Relaxed structures from a DFT study of these cases:
- (1-ethyl-1,4-cyclohexadiene)(ethylbenzene)ruthenium adsorbed on amorphous SiO2 with 4.1 F per nm²
- the reaction Ru(PhEt)(Et-chd) → Ru(PhEt)* + Et-chd (Ru(PhEt)(Et-chd) = (1-ethyl-1,4-cyclohexadiene)(ethylbenzene)ruthenium) on amorphous SiO2 with 4.1 F per nm²

They can include metastable forms and reference structures, such as a clean host or a free molecule. Learned potentials proposed many of the starting structures, and made any amorphous part.

A slab (C8F6H16O54RuSi29), relaxed in r2SCAN+rVV10 with the first 34 atoms held:
114
Lattice="12.0481 0 0 -0.1842 12.0409 0 0 0 32.5" pbc="T T F"
H 6.495 8.504 6
H 1.397 2.37 6.221
H 5.891 4.253 6.189
H 11.44 11.547 6.236
O 0.269 11.59 6.618
O 0.771 2.226 6.933
O 8.161 3.645 7.092
H 10.634 4.226 7.212
Si 6.606 3.958 7.436
Si 6.571 8.685 7.449
Si 0.771 0.764 7.654
O 7.192 10.182 7.744
H 2.94 4.14 7.884
Si 9.444 3.98 8.027
O 5.941 2.668 8.148
O 7.549 7.546 8.092
O 5.076 8.57 8.086
O 2.237 0.405 8.21
O 6.488 5.182 8.481
O 9.145 0.083 8.704
O 11.695 0.874 8.784
O 9.067 5.368 8.81
O 3.884 10.753 8.875
O 9.703 2.679 8.951
Si 7.654 6.183 8.968
Si 7.948 10.878 9.001
Si 3.326 0.06 9.347
Si 10.2 1.178 9.301
Si 4.285 9.267 9.312
O 8.806 9.659 9.647
O 2.968 8.441 9.835
O 6.863 11.426 10.101
O 5.329 9.28 10.562
O 2.308 11.819 10.685
Si 2.999 4.302 9.325
O 3.012 5.897 9.462
O 4.474 1.16 9.656
Si 5.348 2.519 9.658
O 4.36 3.741 9.987
O 1.769 3.614 10.124
O 7.317 6.462 10.52
Si 2.848 7.024 10.575
O 6.534 2.644 10.766
O 10.34 1.103 10.906
Si 9.202 9.488 11.219
O 1.4 6.802 11.278
O 10.681 10.032 11.5
Si 1.287 3.323 11.647
O 11.715 3.291 11.56
O 4.129 7.034 11.584
O 9.016 7.974 11.739
Si 7.113 11.495 11.701
O 9.031 3.185 11.774
Si 10.445 2.37 11.923
Si 4.976 8.392 11.919
O 7.928 0.883 12.048
Si 7.588 2.458 11.973
Si 7.676 7.088 11.956
Si 2.022 0.303 12.139
O 8.177 10.37 12.097
O 1.94 1.927 12.163
O 0.35 11.801 12.393
O 6.415 7.956 12.519
O 1.702 4.582 12.612
Si 1.173 6.119 12.738
O 5.867 11.312 12.725
Si 11.417 10.609 12.82
O 4.012 9.247 12.894
O 7.998 5.932 13.03
O 11.706 6.101 13.346
O 2.796 11.624 13.252
O 10.709 1.83 13.415
O 0.205 9.341 13.37
O 7.045 2.823 13.461
O 1.922 7.186 13.72
O 10.358 11.262 13.88
Si 3.349 10.263 13.965
H 3.618 4.496 14.43
Si 1.126 8.462 14.374
Si 5.92 11.336 14.354
Si 10.211 0.709 14.456
Si 8.532 5.669 14.516
F 9.15 4.219 14.581
H 1.652 2.8 14.693
O 8.664 1.033 14.772
Si 7.326 1.932 14.792
O 6.163 0.805 14.929
Si 11.303 6.463 14.895
O 9.707 6.687 14.945
O 2.263 9.489 14.883
F 7.132 10.485 14.865
O 4.546 10.746 14.946
Ru 3.883 1.157 15.25
O 0.07 7.775 15.406
C 2.246 2.385 15.5
C 3.914 4.359 15.474
H 5.008 4.375 15.498
F 7.352 5.774 15.533
H 1.158 0.519 15.652
F 10.964 0.863 15.82
F 11.687 5.25 15.814
F 7.274 2.861 16.045
C 3.433 3.026 15.965
H 3.739 6.472 15.976
C 1.956 1.103 16.098
H 2.284 5.52 16.325
C 3.376 5.506 16.335
C 4.125 2.276 17.005
H 5.096 2.661 17.308
H 3.692 5.388 17.373
C 2.26 0.872 17.512
C 3.372 1.478 17.976
H 1.626 0.244 18.127
H 3.711 1.38 19.002
